We ran r²SCAN+rVV10 on a shorted capacitor of tetragonal (P4mm) BaTiO3 (001) between Fe(001) electrodes (17 cation planes thick, ending in TiO2, bcc Fe strained to fit the film, abrupt single-domain model) (remark: not checked against measurements; carriers spilled into the film in r2SCAN+rVV10, so barriers and fields reflect a pinned band edge, not the interface) and found that its out-of-plane electric field in the film (negative if it opposes the polarization) is -0.8 MV/cm.